DFT results

formula	space group	system	method	remark	result
GaAl3P2As2	R3m	neutral P-on-Al antisite (next to 3 As and 1 P), 32-atom cell	r2SCAN+D3(BJ)	-	calculated gap between filled and empty levels 0.000 eV
cinnabar cadmium telluride	No. 152	Ni substitutional on Cd (NiCd), 16.7% Ni doping	TM	doubtful: the moment doesn't fit the electron count, so bands are partly filled on this k-mesh	calculated gap between filled and empty levels 0.000 eV
orthorhombic MnS (manganese sulfide)	No. 36	Sb substitutional on S (SbS), site fraction 1/16	PBEsol	-	calculated gap between filled and empty levels 0.000 eV
trigonal Bi₄As₂S₃	No. 164	Se substitutional on S (SeS) (3-fold site), site fraction 1/12	DD-RSH-CAM+SOC	-	calculated gap between filled and empty levels 0.067 eV
SnGe2Si4	Cm	-	LDA	-	calculated gap between filled and empty levels 0.058 eV
cubic barium disilicide	-	In substitutional on Si (InSi), site fraction 1/16	BLYP	-	calculated gap between filled and empty levels 0.000 eV
trigonal selenium	-	substitutional Mn (MnSe), 5.56% Mn doping	GAM	doubtful: the moment doesn't fit the electron count, so bands are partly filled on this k-mesh	calculated gap between filled and empty levels 0.000 eV
orthorhombic BaV₂O₆ (barium metavanadate)	No. 21	Ge substitutional on vanadium (Ge_V) (site 1 of 2), site fraction 1/6	DD-r2SCANH	-	calculated gap between filled and empty levels 3.322 eV; net spin moment of the cell 1 μB; largest spin moment on one atom 0.474 μB